optB88-vdW//r2SCAN+rVV10 predicts that the reaction N-H* + Ru(EtCp)2 → N-Ru(EtCp)* + EtCpH (Ru(EtCp)2 = bis(ethylcyclopentadienyl)ruthenium) at a full inhibitor layer of (3-aminopropyl)triethoxysilane (bound by APTES → SiC9H22NO3* + H*; 1.7 per nm²), less one molecule per cell, on amorphous Si3N4 surface with 4.3 NH2 nm⁻² and 4.3 NH nm⁻² (lateral cell area: 1.16 nm²) (remark: not checked against measurements; its edge-sharing tetrahedra may be unusually reactive; one patch of a glass that a learned potential made; the slab has a lower form) has an adsorbed-product state energy with respect to the isolated reactants of 0.57 eV.

optB88-vdW//r2SCAN+rVV10 predicts that the reaction [C4H9S]* + HfCp(OMe)3 → OMe* + [C4H9S]Hf(C5H5)(OMe)2 (HfCp(OMe)3 = (cyclopentadienyl)trimethoxohafnium) at a full inhibitor layer of butanethiol (bound by BuSH + OH* → C4H9S* + H2O; 3.3 per nm²), less one molecule per cell, on amorphous HfO2 with 6.7 OH per 100 Å² of surface (lateral cell area: 1.19 nm²) (remark: not checked against measurements; one patch of a glass that a learned potential made) has a reaction energy between isolated reactants and isolated products of 1.35 eV.

rev-vdW-DF2//r2SCAN+rVV10 gives the reaction [C4H11O3Si]* + Mo(CO)6 → [C4H11O3Si]Mo(CO)5* + CO at a full inhibitor layer of butyltrihydroxysilane (bound by Si(nBu)(OH)3 → SiC4H11O3* + ½ H2; 5.6 per nm²), less one molecule per cell, on clean TiN(100) (lateral cell area: 1.78 nm²) (remark: not checked against measurements) an adsorbed-product state energy with respect to the isolated reactants of 1.76 eV.

optB88-vdW//r2SCAN+rVV10 predicts that the reaction [C4H12NSi]* + RuCpEt(CO)2 → [C4H12NSi]Ru(C5H5)Et(CO)* + CO (RuCpEt(CO)2 = dicarbonyl(cyclopentadienyl)(ethyl)ruthenium) at a full inhibitor layer of bis(dimethylamino)dimethylsilane (bound by SiMe2(NMe2)2 + H* → SiC4H12N* + C2H7N; 2.1 per nm²), less one molecule per cell, on amorphous SiO2 with 4.1 OH per nm² (1.45 nm² cell) (remark: not checked against measurements; one patch of a glass that a learned potential made; the reference layer relaxed to a lower form; the slab has a lower form) has an adsorbed-product state energy with respect to the isolated reactants of 0.91 eV and a reaction energy between isolated reactants and isolated products of 1.18 eV.

r2SCAN+rVV10 predicts that the reaction Ru(EtCp)2 → C14H17Ru* + H* (by C-H scission, on the surface's metal atoms; Ru(EtCp)2 = bis(ethylcyclopentadienyl)ruthenium) at a full inhibitor layer of butanethiol (bound by BuSH → C4H9S* + ½ H2; 5.7 per nm²), less one molecule per cell, on (0001)-oriented Ru with a (2×2) superstructure of hcp-bound O (one O per four surface Ru atoms) (lateral cell area: 1.76 nm²) (remark: not checked against measurements; the reference layer relaxed to a lower form) has an adsorbed-product state energy with respect to the isolated reactants of 0.96 eV.

optB88-vdW//r2SCAN+rVV10 predicts that the reaction MoCl5 → MoCl4* + Cl* at a full inhibitor layer of (dimethylamino)dimethyl(3,3,3-trifluoropropyl)silane (bound by SiMe2(C2H4CF3)(NMe2) + H* → SiC5H10F3* + C2H7N; 1.8 per nm²) on amorphous Al2O3 with 7.2 OH per nm² (1.11 nm² cell) (remark: not checked against measurements; a product has no bond to the surface, and might desorb; a surface atom is drawn up, over an unknown barrier; one patch of a glass that a learned potential made; other bonds change too; the slab has a lower form) has an adsorbed-product state energy with respect to the isolated reactants of -1.56 eV.

optB88-vdW//r2SCAN+rVV10 predicts that the reaction RuH(chd)(CO)2* + H2 → RuH(chd)(CO)(H2)* + CO on Si(100)-(2×1), with one H on each dimer atom, carrying the product of Ru(chd)(CO)3 → Ru(chd)(CO)2* + CO (lateral cell area: 1.18 nm²) (remark: not checked against measurements; other bonds change too) has an adsorbed-product state energy with respect to the isolated reactants of 1.28 eV, a reaction energy between isolated reactants and isolated products of 1.49 eV and a gaseous product desorption energy of 0.20 eV.

optB88-vdW//r2SCAN+rVV10 predicts that the reaction MoCl5 → MoCl4* + Cl* at a full inhibitor layer of FC6H4NH2 (bound by FC6H4NH2 → C6H5NF* + ½ H2; 2.6 per nm²) on clean molybdenum (110) surface (lateral cell area: 1.54 nm²) (remark: not checked against measurements; other bonds change too; the inhibitors move aside, over an unknown barrier) has an adsorbed-product state energy with respect to the isolated reactants of -2.62 eV.

rev-vdW-DF2//r2SCAN+rVV10 gives the reaction HfCl4 → HfCl3* + Cl* at a full inhibitor layer of 1-octanethiol (bound by OctSH → C8H17S* + ½ H2; 6.1 per nm²), less one molecule per cell, on clean tungsten (110) surface (lateral cell area: 1.48 nm²) (remark: not checked against measurements; the inhibitors move aside, over an unknown barrier) an adsorbed-product state energy with respect to the isolated reactants of -0.12 eV.

rev-vdW-DF2//r2SCAN+rVV10 gives the reaction [C4H9S]* + HfCl4 → Cl* + [C4H9S]HfCl3 at a full inhibitor layer of butanethiol (bound by BuSH → C4H9S* + ½ H2; 5.6 per nm²) on clean copper (110) surface (lateral cell area: 1.08 nm²) (remark: not checked against measurements) a reaction energy between isolated reactants and isolated products of 0.93 eV.

optB88-vdW//r2SCAN+rVV10 predicts that the reaction Ru(dmpd)* + H2 → RuH(dmpd)* + H* (with that H on an atom that held the fragment) on amorphous MoO3 with 4.1 OH per nm² (a model of molybdenum's native oxide), carrying the product of O-H* + Ru(dmpd)2 → O-Ru(dmpd)* + Hdmpd (lateral cell area: 1.46 nm²) (remark: not checked against measurements; one patch of a glass that a learned potential made; the precursor's own reaction is doubtful) has an adsorbed-product state energy with respect to the isolated reactants of -0.36 eV.

r2SCAN+rVV10 gives the reaction [C6H6N]* + Ru(tmm)(CO)3 → [C6H6N]Ru(tmm)(CO)2* + CO (Ru(tmm)(CO)3 = tricarbonyl(trimethylenemethane)ruthenium) at a full inhibitor layer of aniline (bound by aniline → C6H6N* + ½ H2; 3.4 per nm²), less one molecule per cell, on bare WC(0001), ending in W (0.88 nm² cell) (remark: not checked against measurements; the layer has a lower form) an adsorbed-product state energy with respect to the isolated reactants of -1.85 eV and a reaction energy between isolated reactants and isolated products of 0.66 eV.

rev-vdW-DF2//r2SCAN+rVV10 predicts that the reaction Ru(acac)2(CO)2 → C12H13O6Ru* + H* (by C-H scission; Ru(acac)2(CO)2 = bis(acetylacetonato)dicarbonylruthenium) on clean cobalt (0001) surface (lateral cell area: 1.47 nm²) (remark: not checked against measurements) has an adsorbed-product state energy with respect to the isolated reactants (with annealing of the surface) of -1.98 eV.